Simulation summary

Q: What does r2SCAN give for Ge2Bi2S5 (Cm)?
A: The volume per atom is 25.4 Å^3/atom.

Q: What does PBE give for a (001)-oriented film of SrTe (strontium telluride) (thickness ~13 Å, Sn replacing the outermost Sr atoms)?
A: The ionization potential (IP) is 4.84 eV.

Q: What does revPBE+D3(BJ) give for a freestanding sheet of Sn$_{3}$GeSe$_{8}$ (#10) (layer count 1)?
A: The electron affinity is 5.16 eV.

Q: What does HSEsol give for HfTiV$_{2}$O$_{8}$ (hafnium titanium vanadium oxide) (#6)?
A: The maximum site-projected spin moment is 1.052 μB.

Task: estimate the PBEsol result for the (11-20) surface of InGaSb2 (P3m1) (8.9 Å film).
Answer: computed electronic band gap 0.91 eV
Experimentally, bulk Ga0.5In0.5Sb (alloy, F-43m) has a band gap of 0.43 eV.

Q: What does PBEsol give for hcp Pt (#194)?
A: The density of states within about 0.2 eV of the Fermi energy is 1.971 states/eV per atom and the mean Fermi velocity ⟨v$_{F}$⟩ is 3.613 10⁵ m/s.

Task: estimate the PBEsol result for YPb2VO6 (Amm2).
Answer: polycrystalline transverse sound velocity 1.729 km/s and elastic Debye temperature θ$_{D}$ 233.7 K

Q: What does PBEsol+D3(BJ) give for the (10$\bar{1}$0) facet of wurtzite InSb (#186) (film thickness 16.1 Å) (remark: doubtful: it includes the strain energy of another functional's geometry)?
A: The specific surface energy is 0.58 J/m2.